Simulation summary

r²SCAN+rVV10 run on orthorhombic Cu₂Mo₂O₅ (#51) finished: V/N = 12.7 A^3/atom
r²SCAN+U run on tetragonal NiIrSbO₆ (#102), (101)-oriented surface finished: surface energy = 1.59 J m-2
r2SCAN run on tetragonal CuBS₂ (#115) finished: V/N = 14.1 A^3/atom
r2SCAN run on tetragonal BaAcZrNbON₄ (#99) finished: V/N = 15.9 A^3/atom
r²SCAN+U run on monoclinic CoWBO₆ (#5) finished: net magnetization = 0.00 Bohr magnetons per atom
r2SCAN run on orthorhombic Sc₂WN₄ (#62) finished: computed direct band gap = 2.35 eV
DD-r²SCANH run on bridgmanite (MgSiO3) (Pnma) finished: difference between the lowest direct and fundamental band gaps (E_dir − E_g) in DD-r2SCANH = 0.07 eV
r²SCAN+rVV10 run on trigonal Al₂SnO₅ (#164) finished: volumetric mass density = 4.31 g/cc, energy relative to competing phases = 324 meV/atom, cohesive energy of the solid = 5.66 eV/atom